Simulation summary

an isolated pair of neutral He and Ta atoms, lowest electronic state found, classical scattering by the repulsive part of the potential, by centre-of-mass energy
functional: scalar-relativistic Hartree-Fock
remark: not checked against measurements
cross section for momentum transfer at an energy of 100 eV: 1.76 Å²
cross section for momentum transfer at an energy of 300 eV: 0.901 Å²
cross section for momentum transfer at an energy of 1000 eV: 0.384 Å²
cross section for momentum transfer at an energy of 3000 eV: 0.155 Å²